First-principles data

Calculations on cleavage fracture on a (111) plane decorated with Co_Al substitutional defects in cubic Al (space group Fm-3m) (3.63 Co atoms/nm² (1 per 4 primitive surface cells), charge-neutral supercell, cleaved between atomic layers 2.30 Å apart) with PBEsol on rescaled r2SCAN geometries (remark: not checked against measurements; may be of another magnetic state) yield a change in rigid work of separation per Co atom relative to the pure crystal of 0.72 eV, a rigid-block cohesive strength estimated at the separation of maximum traction in r2SCAN of 15.5 GPa and a relative change in peak traction compared with the pure crystal, estimated at the r2SCAN peak opening of 27.5 %.